Calculated properties

## single Mo adatom on Cu(100) with Au in a quarter of its top layer
DFT (PBEsol) results
remark: not checked against measurements; the adatom is metastable, as it's lower once it enters or rearranges the surface; the added element's arrangement is assumed
hopping diffusion barrier E$_{hop}$ along the lowest-barrier direction: 0.542 eV

## a single Ir adatom on two layers of pseudomorphic Ir on Ru(0001)
r²SCAN+rVV10 results
remark: not checked against measurements; the program warned about an electronic state; the added element's arrangement is assumed
hopping diffusion barrier E$_{hop}$ along the lowest-barrier direction: 0.409 eV

## a single Cu adatom on two layers of pseudomorphic Ag on W(110)
DFT (PBEsol) results
remark: not checked against measurements; the added element's arrangement is assumed
hopping diffusion barrier E$_{hop}$ along the lowest-barrier direction: 0.351 eV
exchange diffusion barrier with a surface atom: 0.854 eV

## isolated Mo adatom on 1 ML pseudomorphic W/Mo(110)
RPBE results
remark: not checked against measurements; the added element's arrangement is assumed
hopping diffusion barrier E$_{hop}$ along the lowest-barrier direction: 0.738 eV